DFT results

[revPBE] Zr4S4TeSe3, sheet: electron affinity = 5.0 eV
[DFT (PBEsol)] CrSe (P63/mmc), (11-20) surface, 5.5 Å film (remark: not the ground state): net moment = 1.7 μB/atom